First-principles data

When TaNbW2O8 (Cmmm, orthorhombic) is calculated with DFT-PBE (remark: doubtful: it includes the strain energy of another functional's geometry), the formation energy per atom is -2.2 eV atom⁻¹.
We ran PET-OMat-S (machine-learned potential) on YAsSe2Te2 (P-6m2, hexagonal) (remark: doubtful: it includes the strain energy of another functional's geometry) and found that its formation energy per atom is -0.5 eV atom⁻¹.
We ran SevenNet-l3i5 (machine-learned potential) on TaSnS3Se (P3m1, trigonal) (remark: doubtful: it includes the strain energy of another functional's geometry) and found that its formation energy per atom is -0.5 eV atom⁻¹.
We ran DFT (LDA) on Ga8Se5S3 (P3m1, trigonal) (remark: doubtful: it includes the strain energy of another functional's geometry) and found that its formation energy per atom is -0.6 eV atom⁻¹.